MgO (Fm-3m), vanadium (V, which isn't a vacancy) on Mg's site, charge +1, spin 1, about D4h symmetry, nucleus: Mg with 6 O at 2.08 to 2.13 Å, 3.0 Å from the atom with the most spin, mean of 8 alike by DD-PBE0 on HSE06 geometries (remark: the isotropic part lacks core polarization) → ²⁵Mg Fermi contact term a<sub>iso</sub> -0.36 MHz, axial component b of the ²⁵Mg hyperfine tensor (A<sub>∥</sub> = A<sub>iso</sub> + 2b) -0.17 MHz